Computed values

Crystal	Space group	Method	Remark	Highest Γ-point phonon frequency [cm-1]
Ta6MoW4Rh	Imm2, no. 44	SevenNet-l3i5 (machine-learned potential)	without LO-TO splitting	188
TiFe2Si3	Cmmm, no. 65	PET-OMat-S (machine-learned potential)	without LO-TO splitting	446